PBEsol run on diffusion of the pair of substitutional Sn and a vacancy on Si sites along the (114)[1-10] symmetric tilt grain boundary in C11b MoSi2 (remark: not checked against measurements; may be too low, as the bulk's cell is small) finished: segregation energy of the defect from the MoSi₂ lattice interior (negative = trapped at the boundary) = -3.95 eV